Simulation summary

1. tetragonal Ru5TaSi4 (P4/mmm), (101) facet, 5.7 Å thick film: r²SCAN N(E) within ~0.2 eV of E_F 0.728 states/eV per atom
2. La4Te3S (R-3m): N12 N(E) within ~0.2 eV of E_F 0.855 states/eV per atom